Calculated properties

1. bare C54-TiSi2(001), Si atom (bonded to 3 Cl and Si) of intact adsorbed Si2Cl6, coverage 0.64 per nm²: r²SCAN ΔSCF on r²SCAN+rVV10 geometries (remark: its lab check passed, but had no case like this; the thin slab distorts; the surface is metastable, as it has a lower form; partly dissociated, with a bond stretched by over 18%; at best metastable, as a reacted form is lower; a bond of the surface opens) Si 2p3/2 XPS peak position on a Fermi-referenced binding-energy scale calibrated with one measured line 102.27 eV, ΔBE(Si 2p3/2) vs. the substrate peak 3.29 eV, initial-state component of the Si 2p3/2 binding energy shift with respect to the substrate line 2.84 eV, final-state contribution to the Si 2p3/2 core-level shift relative to the substrate peak 0.45 eV